Computed values

[GGA-PBEsol] In4GaBAl2Sb8 (Cm, monoclinic): energy of mixing ΔE_mix (reference states: In2GaAlSb4 and In2BAlSb4, both in space group Pm) = 2.157 meV/atom